First-principles data

HSE06 on r²SCAN+rVV10 geometries gives an unsupported c-HfO₂(111) film (P4̄3m, 3 cation layers) (bare surfaces, constrained to its original symmetry) (remark: not checked against measurements) an energy of the uncleaved crystal above the bulk monoclinic phase (space group P21/c) of 183.9 meV per cation. one-shot HSE06 on r²SCAN+rVV10 orbitals and geometries gives a substrate-free Hf₀.₅Zr₀.₅O₂ film 3 cation layers thick, cut parallel to the (101) plane of the non-polar Pbcn crystal (Miller indices referred to a 4.9 × 5.7 × 5.2 Å cell, alternating Hf and Zr planes, clean surface) (remark: not checked against measurements) an energy of the uncleaved crystal above the bulk monoclinic phase (space group P21/c) of 82.2 meV per cation. one-shot HSE06 on r²SCAN+rVV10 orbitals and geometries predicts that an unsupported 2-cation-layer (001) slab cleaved from ferroelectric o-ZrO₂ (Pca21) (polar axis: c, cell area: 27 Å², H₂O uptake: 2 per face per cell, face labels: as-cut polarization) (remark: not checked against measurements) has an energy of the uncleaved crystal above the bulk monoclinic phase (space group P21/c) of 62.4 meV per cation.